Simulation summary

r²SCAN gives hexagonal La2Pd2GeAs (P-6m2) a density of states N(E) averaged over approximately EF ± 0.2 eV of 0.522 states/eV per atom, an intraband plasma frequency ωp (isotropic average) of 3.057 eV, an ab-plane unscreened plasma frequency of 3.657 eV, a Drude plasma frequency for light polarized along c of 1.131 eV, a product of resistivity and electron mean free path, averaged over directions of 23.80 10⁻¹⁶ Ω m² and a basal-plane ρλ of 18.79 10⁻¹⁶ Ω m². LDA predicts that monoclinic Fe2O5 (C2/m) (remark: not the ground state) has a density of states N(E) averaged over approximately EF ± 0.2 eV of 0.872 states/eV per atom, a spin polarization P close to the Fermi level of -2.86 % and a largest local magnetic moment (spin contribution) of 0.466 μ_B.